Simulation summary

the study of a defect in HSE06 (with r²SCAN+rVV10's lattice and size correction) predicts that interstitial Cu in Ga2Cu2Te3S in C2, #5 has a HSE06 donor charge transition level below the conduction band minimum of 0.13 eV, an acceptor transition level of the defect above the valence band maximum (HSE06) of 1.43 eV and a HSE06 depth of the defect's deepest level from the nearer band edge of 0.13 eV.
a hydrogen-like model (on r²SCAN+rVV10's band mass) predicts that a Sn atom occupying an In lattice site in In4Sb3As in P-43m, #215 (remark: a hydrogen-like estimate) has a HSE06 donor charge transition level below the conduction band minimum of 0.00 eV and a HSE06 depth of the defect's deepest level from the nearer band edge of 0.00 eV.
the study of a defect in HSE06 (with r²SCAN's lattice and size correction) gives a Tc atom occupying a Nb lattice site in fergusonite NbYO4 in C2/c, #15 a HSE06 donor charge transition level below the conduction band minimum of 2.88 eV, an acceptor transition level of the defect above the valence band maximum (HSE06) of 3.52 eV and a HSE06 depth of the defect's deepest level from the nearer band edge of 2.44 eV.
the study of a defect in HSE06 (with r²SCAN's lattice and size correction) predicts that a Si atom occupying a Zn lattice site in Zn7MgSe8 in F-43m, #216 has a HSE06 donor charge transition level below the conduction band minimum of 0.68 eV and a HSE06 depth of the defect's deepest level from the nearer band edge of 0.68 eV.
the study of a defect in HSE06 (with r²SCAN+rVV10's lattice and size correction) predicts that a Br atom occupying a S lattice site in CdI2-type HfS2 has a HSE06 donor charge transition level below the conduction band minimum of 0.15 eV and a HSE06 depth of the defect's deepest level from the nearer band edge of 0.15 eV.
a hydrogen-like model (on r²SCAN+rVV10's band mass) gives a S atom occupying a Sb lattice site in CuAu-ordered Ga2SbAs in P-4m2, #115 (remark: a hydrogen-like estimate) a HSE06 donor charge transition level below the conduction band minimum of 0.00 eV and a HSE06 depth of the defect's deepest level from the nearer band edge of 0.00 eV.
the study of a defect in HSE06 (with r²SCAN+rVV10's lattice and size correction) gives a Cl atom occupying a Se lattice site in AlGaSe3 in Cc, #9 a HSE06 donor charge transition level below the conduction band minimum of 0.73 eV, an acceptor transition level of the defect above the valence band maximum (HSE06) of 1.80 eV and a HSE06 depth of the defect's deepest level from the nearer band edge of 0.73 eV.
the study of a defect in HSE06 (with r²SCAN's lattice and size correction) predicts that a Fe atom occupying an In lattice site in AlInN2 in Pna21, #33 has a HSE06 donor charge transition level below the conduction band minimum of 2.67 eV, an acceptor transition level of the defect above the valence band maximum (HSE06) of 2.72 eV and a HSE06 depth of the defect's deepest level from the nearer band edge of 0.11 eV.
the study of a defect in HSE06 (with r²SCAN's lattice and size correction) gives a Sb atom occupying a Zn lattice site in Be3ZnTe4 in P-43m, #215 a HSE06 donor charge transition level below the conduction band minimum of 1.14 eV, an acceptor transition level of the defect above the valence band maximum (HSE06) of 2.05 eV and a HSE06 depth of the defect's deepest level from the nearer band edge of 1.14 eV.
a hydrogen-like model (on r²SCAN's band mass) gives a Ca atom occupying an Ag lattice site in Zn3Ag2F8 in C2/m, #12 (remark: a hydrogen-like estimate) a HSE06 donor charge transition level below the conduction band minimum of 0.12 eV and a HSE06 depth of the defect's deepest level from the nearer band edge of 0.12 eV.
the study of a defect in HSE06 (with r²SCAN's lattice and size correction) predicts that Rh on Ga's site in Ga3AlN4 in Pm has a HSE06 donor charge transition level below the conduction band minimum of 2.20 eV, an acceptor transition level of the defect above the valence band maximum (HSE06) of 2.23 eV and a HSE06 depth of the defect's deepest level from the nearer band edge of 1.53 eV.
the study of a defect in HSE06 (with r²SCAN's lattice and size correction) gives Cl on O's site in CsIOF4 in Pnma a HSE06 donor charge transition level below the conduction band minimum of 3.86 eV, an acceptor transition level of the defect above the valence band maximum (HSE06) of 3.45 eV and a HSE06 depth of the defect's deepest level from the nearer band edge of 3.33 eV.